DFT results

* ordered Sn0.125Ge0.875 (Imm2, #44), neutral tin vacancy, supercell of 32 atoms, under germanium-rich conditions: DFT-r2SCAN formation energy E_f 2.78 eV
* CCo2FeSc (P4/mmm, #123), neutral cobalt vacancy, 30-atom cell, chemical potentials of the pure elements: DFT-HSE06 (remark: doubtful: it includes the strain energy of another functional's geometry) formation energy E_f 1.19 eV
* ScZrSnC (P-6m2), neutral Sn interstitial, 32-atom cell, from the pure elements: DFT-r2SCAN formation energy E_f 4.08 eV
* Cd3HgSe2Te2 (Pm), neutral Hg-on-Cd antisite (site 3 of 3), 32-atom cell, from the pure elements: DFT-HSE06 (remark: doubtful: it includes the strain energy of another functional's geometry) formation energy E_f 0.69 eV
* Ti5GaSi2 (I4/mcm), neutral Si vacancy, 32-atom cell, from the pure elements: DFT-r2SCAN formation energy E_f 3.28 eV
* CuF3 (copper trifluoride), neutral copper vacancy in a sheet, supercell of 32 atoms, under fluorine-rich conditions: DFT-PBEsol (remark: doubtful: two programs disagree under PBEsol) formation energy E_f 1.19 eV
* Cd4HfO8Sn (P2/m, #10), neutral oxygen vacancy (next to 4 Cd and 1 Sn), 28-atom cell, chemical potentials of the pure elements: DFT-PBEsol formation energy E_f 3.46 eV
* ordered CdSe0.5Te0.5 (Cm, #8), neutral interstitial cadmium, 32-atom cell, chemical potentials of the pure elements: DFT-PBEsol formation energy E_f 1.59 eV
* BCo2LaP (I4mm, #107), neutral phosphorus vacancy, 25-atom cell, chemical potentials of the pure elements: DFT-PBEsol formation energy E_f 3.68 eV
* Cu5Ge (R32, #155), neutral germanium vacancy, supercell of 24 atoms, under copper-rich conditions: PET-OMAD-S (machine-learned potential) formation energy E_f 1.41 eV
* V6PtIn (Pm-3), neutral In vacancy, 32-atom cell, from the pure elements: DFT-HSE06 (remark: doubtful: it includes the strain energy of another functional's geometry) formation energy E_f 3.26 eV
* CrNb2Pt9 (P4/mmm, #123), neutral niobium vacancy, 24-atom cell, chemical potentials of the pure elements: optPBE-vdW (remark: doubtful: it includes the strain energy of another functional's geometry) formation energy E_f 2.14 eV